DFT results

SbTe (Fm3̄m, #225), started as R-3m | AM05 (remark: doubtful: it includes the strain energy of another functional's geometry) | relative total energy (P3̄m1 phase taken as zero): 109.8 meV/atom